First-principles data

* Pd2Si(0001) (P-62m)/CaSc2O4(100) (Pnma): r2SCAN+rVV10 shortest nearest-neighbour distance across the interface 1.72 Å, dipole-induced potential shift at the interface 1.95 eV
* PbTiO3/K0.5Ag0.5TaO3 on PbTiO3(001): a dielectric-dependent hybrid with spin–orbit coupling barrier height for holes going from PbTiO3 to K0.5Ag0.5TaO3 0.899 eV, calculated energy gap of PbTiO3 2.467 eV, calculated energy gap of K0.5Ag0.5TaO3 3.589 eV
* Sr2PdO3(001) (Immm) grown on ZrO2(100) (P42/nmc): r2SCAN+rVV10 with HSE06 band edges barrier height for holes going from Sr2PdO3 to ZrO2 0.95 eV, barrier height for electrons going from ZrO2 to Sr2PdO3 -2.72 eV
* P212121 GeF2(101) on R-3c Fe2O3(0001): r2SCAN+rVV10 interfacial work of separation 1.11 J/m², shortest nearest-neighbour distance across the interface 1.88 Å, dipole-induced potential shift at the interface 1.41 eV
* Tl(10-10) (P63/mmc)/TiAl(110) (P4/mmm): r2SCAN+rVV10 interfacial work of separation 1.55 J/m², shortest nearest-neighbour distance across the interface 2.92 Å, contact potential difference V_CPD -0.61 eV
* RuAl(100) (Pm-3m)/Sc2Se3(111) (Fddd): r2SCAN+rVV10 shortest nearest-neighbour distance across the interface 2.40 Å, dipole-induced potential shift at the interface -0.77 eV
* AlP1−xSbx (x = 0.125)/AlAs1−xPx (x = 0.4375) interface grown on GaP(001): HSE06 with spin–orbit coupling barrier height for electrons going from AlP0.875Sb0.125 to AlAs0.5625P0.4375 0.104 eV, barrier height for holes going from AlP0.875Sb0.125 to AlAs0.5625P0.4375 0.176 eV, calculated energy gap of AlP0.875Sb0.125 1.525 eV, calculated energy gap of AlAs0.5625P0.4375 1.806 eV
* HoTl(110) (Pm-3m)/RuAl(110) (Pm-3m): r2SCAN+rVV10 interfacial work of separation 3.24 J/m², shortest nearest-neighbour distance across the interface 2.72 Å, contact potential difference V_CPD -0.98 eV
* LaOF(001) (P4/nmm)/HfN(100) (Fm-3m): r2SCAN+rVV10 (remark: an idealized interface; this method failed its lab check) inverse areal capacitance of the interface with ions held fixed -2.4 m²/F, excess equivalent oxide thickness Δteq at fixed ionic positions -0.8 Å
* PrPt2(100) (Fd-3m)/YGe(001) (Cmcm): r2SCAN+rVV10 interfacial work of separation 2.52 J/m², shortest nearest-neighbour distance across the interface 2.45 Å, contact potential difference V_CPD 0.99 eV
* Pnma PdGe(011) on P3121 GeO2(10-10): r2SCAN+rVV10 with HSE06 band edges (remark: this method failed a lab check: a barrier's change between two metals on one substrate) electron Schottky barrier 2.25 eV, hole Schottky barrier 3.18 eV
* GaSb(110) (F-43m) grown on Bi4Si3O12(110) (I-43d): r2SCAN+rVV10 with HSE06 band edges barrier height for holes going from GaSb to Bi4Si3O12 2.98 eV
* VSb2/4H-SiC(000-1) interface: r2SCAN with HSE06 band edges (remark: this method failed its lab check) electron Schottky barrier 1.67 eV, hole Schottky barrier 1.46 eV
* MgS1−xSex (x = 0.125)/In0.0625Al0.625Ga0.3125As0.9375Sb0.0625 interface grown on Ge(110): HSE06 with spin–orbit coupling (remark: this method failed a lab check: barrier for electrons) barrier height for electrons going from MgS0.875Se0.125 to In0.0625Al0.625Ga0.3125As0.9375Sb0.0625 -0.126 eV
* Sc3Os on amorphous ZrO2: r²SCAN (remark: a learned potential made the glass; this method failed a lab check: effective work function on HfO₂) effective metal work function 3.562 eV
* monolayer SnS on Ti3C2Cl2: r2SCAN+rVV10 with HSE06 band edges (remark: this method failed a lab check: a barrier's change between two contacts, against spectra) electron Schottky barrier 1.565 eV, hole Schottky barrier 0.572 eV
* YB12 on α-Ga2O3(0001): r2SCAN with HSE06 band edges (remark: this method failed its lab check) electron Schottky barrier 0.72 eV, hole Schottky barrier 3.90 eV
* ZrO2–Ca3W interface: r²SCAN (remark: a learned potential made the glass; this method failed a lab check: effective work function on HfO₂) effective metal work function 3.527 eV
* LaGe/BAs(001) interface: r²SCAN specific interface energy γi -0.24 J/m²
* Zr3GeO8(001) (I-42m)/Ni(100) (Fm-3m): r2SCAN+rVV10 (remark: this method missed its lab check) film material's bulk k-value (static, out-of-plane) 15.7, bulk ε∞ of the film material along the surface normal 4.56
* CoGa3/AlP(001) interface: r²SCAN specific interface energy γi 1.10 J/m²
* CuInSe2(110) (I-42d)/ZnSnAs2(110) (I-42d): r2SCAN+rVV10 interfacial work of separation 1.32 J/m², smallest atom-to-atom distance between the two slabs 2.35 Å, dipole-induced energy shift at the interface 0.07 eV
* BP(111)B (F-43m)/MoS2(0001) (P63/mmc): r2SCAN+rVV10 interfacial work of separation 0.53 J/m², shortest nearest-neighbour distance across the interface 1.97 Å, dipole-induced potential shift at the interface 0.51 eV
* Ir(111) bonded to HfO2(210) (polar orthorhombic hafnia type): r2SCAN+rVV10 with HSE06 band edges electron Schottky barrier 3.45 eV
* K2MgH4(001) (I4/mmm)/InGaN2(100) (Pmc21) [wurtzite (11-20)]: r2SCAN+rVV10 interfacial work of separation 1.16 J/m², shortest nearest-neighbour distance across the interface 2.17 Å, dipole-induced potential shift at the interface -3.68 eV
* bilayer Nb2PdSe6: r2SCAN+rVV10 interfacial normal stiffness 62.7 GPa/nm, shear stiffness Ks 22.1 GPa/nm, spacing between the closest atomic planes of the two layers 2.362 Å
* monolayer α-In2Se3 (tetrahedral In down) on Ir(111): r2SCAN+rVV10 rigid work of separation 0.966 J/m², interface distance d 2.393 Å, contact work function 5.636 eV, ΔE_vac on adding the sheet 0.328 eV
* KTaO3/SrTiO3 interface grown on KTaO3(001): a dielectric-dependent hybrid with spin–orbit coupling (remark: this method failed a lab check: barrier for electrons) barrier height for electrons going from KTaO3 to SrTiO3 -0.002 eV
* Zr5Si3/ZnSe(001) interface: r2SCAN with HSE06 band edges (remark: this method failed a lab check: a barrier's change between two contacts on one III–V crystal; this method failed a lab check: a barrier's change between two nitrides or other such compounds on Si or Ge) electron Schottky barrier 0.86 eV, hole Schottky barrier 1.43 eV
* MgCu2(111) (Fd-3m)/Ag(111) (Fm-3m): r2SCAN+rVV10 interfacial work of separation 2.68 J/m², shortest nearest-neighbour distance across the interface 2.65 Å, contact potential difference V_CPD -0.02 eV
* Sn(100) bonded to zircon-structured YVO4(100): r2SCAN+rVV10 with HSE06 band edges electron Schottky barrier 0.30 eV
* ZnAs2(100) (P21/c) grown on Sb2Se3(101) (Pnma): r2SCAN+rVV10 with HSE06 band edges barrier height for holes going from ZnAs2 to Sb2Se3 0.92 eV, barrier height for electrons going from Sb2Se3 to ZnAs2 0.46 eV